Simulation summary

When Pt$_{6}$Ti$_{2}$B (Fm$\bar{3}$m) is calculated with PET-OMat-S (machine-learned potential), the elastic stiffness c11 is 269.1 GPa, the elastic stiffness c12 is 182.4 GPa and the elastic stiffness c44 is -52.63 GPa.
We ran HSE06 hybrid DFT on TaRb$_{2}$Br$_{6}$ (Fm$\bar{3}$m) (on the lattice of Cs2TaBr6) (remark: doubtful: the result may have an error that comes from the set-up or the analysis) and found that its elastic stiffness c11 is -5.87 GPa and its elastic stiffness c12 is -16.43 GPa.
We ran SevenNet-0 (machine-learned potential) on AgNiZrSi$_{2}$ (I$\bar{4}$m2) and found that its elastic stiffness c11 is 160.9 GPa, its elastic stiffness c12 is 161.4 GPa, its elastic stiffness c13 is 125.9 GPa, its elastic stiffness c33 is 218.9 GPa and its elastic stiffness c44 is 34.90 GPa.
We ran PET-OMAD-S (machine-learned potential) on SnCdK$_{2}$Cl$_{6}$ (R3) (on the lattice of K2CdSnBr6) and found that its elastic stiffness c11 is 9.39 GPa, its elastic stiffness c12 is 3.44 GPa, its elastic stiffness c13 is -4.51 GPa, its elastic stiffness c33 is 12.06 GPa and its elastic stiffness c44 is -8.59 GPa.
We ran MACE-MPA-0 (machine-learned potential) on TiSrF$_{6}$ (R$\bar{3}$m) (on the lattice of SrCrF6) and found that its elastic stiffness c11 is 63.29 GPa, its elastic stiffness c12 is 73.49 GPa, its elastic stiffness c13 is 34.96 GPa, its elastic stiffness c33 is 94.40 GPa and its elastic stiffness c44 is 13.92 GPa.
When SnAg$_{2}$Mn (Fm$\bar{3}$m) (on the lattice of MnPd2Sn) is calculated with PET-OMat-S (machine-learned potential), the elastic stiffness c11 is 129.4 GPa, the elastic stiffness c12 is 150.4 GPa and the elastic stiffness c44 is 64.07 GPa.
We ran rVV10 on MnCo$_{4}$Fe (P6/mmm) (remark: doubtful: the cell is unstable against strain in DFT) and found that its elastic stiffness c11 is 262.4 GPa, its elastic stiffness c12 is 103.6 GPa, its elastic stiffness c13 is 101.8 GPa, its elastic stiffness c33 is 322.7 GPa and its elastic stiffness c44 is -1.97 GPa.
When CuCoRhNb (F$\bar{4}$3m) is calculated with MACE-MPA-0 (machine-learned potential), the elastic stiffness c11 is 215.0 GPa, the elastic stiffness c12 is 219.7 GPa and the elastic stiffness c44 is 126.1 GPa.